crystal & space group & method & volume [Å³/atom] \\
\hline
Sc3NiC4 & Immm & DFT (PBE) & 11.2 \\
ThNi2B2 & C2/c & r2SCAN meta-GGA & 12.8 \\